Simulation summary

rhombohedral In₂Ga₂NSb₃ [R3m, No. 160]; r2SCAN; V/N 27.6 Å3/atom
hexagonal TlGaSeTe [P6̄m2, No. 187], -2.25% strain applied along the [11̄00] axis; PBE+D3(BJ); V/N 29.7 Å3/atom